Calculations on Rb6OBr4 (R-3c) with r2SCAN yield a crystal density of 3.44 g/cc, a signed distance to the hull of all other phases (positive above) of -14 meV atom⁻¹ and a cohesive energy Ec of 2.91 eV/atom.
Calculations on Ce2Ir12Ge7 (P-6) with r2SCAN yield a crystal density of 15.21 g/cc, a signed distance to the hull of all other phases (positive above) of 15 meV atom⁻¹, a cohesive energy Ec of 6.25 eV/atom and a density of states at the Fermi energy of 0.50 per eV per atom.
With r2SCAN, we obtain for SrNiIn4 (Cmcm) a crystal density of 7.14 g/cc, a signed distance to the hull of all other phases (positive above) of 16 meV atom⁻¹, a cohesive energy Ec of 3.07 eV/atom and a density of states at the Fermi energy of 0.37 per eV per atom.
Calculations on Sc6AsS4 (Cmcm) with r2SCAN yield a crystal density of 3.85 g/cc, a signed distance to the hull of all other phases (positive above) of 13 meV atom⁻¹, a cohesive energy Ec of 5.37 eV/atom and a density of states at the Fermi energy of 0.63 per eV per atom.
Calculations on GeSiS4 (I-4) with r2SCAN yield a crystal density of 2.72 g/cc, a signed distance to the hull of all other phases (positive above) of 9 meV atom⁻¹ and a cohesive energy Ec of 3.97 eV/atom.
Calculations on La4CuO7 (C2/m) with r²SCAN+rVV10 yield a crystal density of 6.75 g/cc, a signed distance to the hull of all other phases (positive above) of -6 meV atom⁻¹ and a cohesive energy Ec of 6.69 eV/atom.
Calculations on MoAl31Sb8As24 (Cm) with HSEsol yield a crystal density of 3.98 g/cc and a signed distance to the hull of all other phases (positive above) of 76 meV atom⁻¹.
Calculations on La3BiCu2O8 (Amm2) with r2SCAN yield a crystal density of 7.30 g/cc, a signed distance to the hull of all other phases (positive above) of 23 meV atom⁻¹ and a cohesive energy Ec of 5.62 eV/atom.